LaPtSn2 in No. 71 by r²SCAN → optical absorption per unit volume of a small spherical particle in water between 400 and 700 nm 13 μm²/μm³, optical absorption per unit volume of a small spherical particle in water between 700 and 1350 nm 5.9 μm²/μm³
Cr2VTe4 in No. 12 by r²SCAN → 5p orbital population per Te atom (occupied states) 4.5, occupied Te 5p band center relative to the Fermi level -3.18 eV
CsCo2MnBr8 in No. 148 by HSE06 → calculated band gap in one spin channel 4.56 eV
CsIrCl6 in R-3m by r2SCAN+rVV10 → atomic volume 28.8 Å³/atom
C4H4F3LiO6S in No. 14 by r2SCAN+rVV10 → 1s orbital population per H atom (occupied states) 0.7, DOS-weighted average of E − E_VBM over occupied H 1s states -4.19 eV, 2p orbital population per C atom (occupied states) 2.2, DOS-weighted average of E − E_VBM over occupied C 2p states -5.18 eV, 2p orbital population per O atom (occupied states) 4.7, DOS-weighted average of E − E_VBM over occupied O 2p states -2.89 eV
Rb2KRhCl6 in No. 164 by r2SCAN+rVV10 → ΔHf -1.76 eV per atom
C4N5S3Cl3 in No. 11 by r2SCAN+rVV10 → calculated smallest direct band-gap energy Eg,dir 1.77 eV
Ca4Ir6O19 in I23 by r²SCAN → bulk modulus K 93 GPa
La3YZr4O14 in No. 166 by r²SCAN → electron eff. mass (ab plane) 0.97 m₀, me* along c 1.2 m₀
W10Si3B3 in No. 42 by r²SCAN → real part of the dielectric constant at a wavelength of 633 nm -15, ε2 at 633 nm 22
RbBiCoCl6 in C2 by r2SCAN+U+rVV10 → electron DOS effective mass 18 m₀, effective density of states at the conduction band edge at 300 K 1.9e+21 cm⁻³, energy separation to the next conduction band of the same spin 0.53 eV, energy of the opposite-spin conduction band minimum above the CBM 0.99 eV, hole eff. mass 6.8 m₀, hole density-of-states effective mass 4.8 m₀
CrMnRu2 in No. 38 by r2SCAN with spin–orbit coupling → anisotropy constant K 2.40 MJ/m³, magnetic anisotropy energy (MAE) 0.40 meV per magnetic atom
Pd6AgGa in No. 123 by r²SCAN → Bader volume averaged over Pd sites 15.6 Å3, Bader volume averaged over Ag sites 15.1 Å3, Bader volume averaged over Ga sites 11.7 Å3
YSc2Pt3 in No. 123 by r²SCAN → G-modulus 43.5 GPa, elastic modulus (E) 118 GPa, Poisson's ratio (μ) 0.36, density ρ 11.2 g/cm3, bulk modulus (K) 139 GPa, universal anisotropy 0.05
Sc4SnBiO in Cmcm by r²SCAN → density of states at the Fermi energy including spin-orbit interaction 0.58 per eV per atom
Li2CaTa2O7 in No. 139 by HSE06 → calculated band gap Eg 3.66 eV